At the SevenNet-0 (machine-learned potential) level, monoclinic IrNi₃Si₄ [Pm] shows a lowest optical phonon at the zone centre (negative if imaginary) of 101.2 cm⁻¹.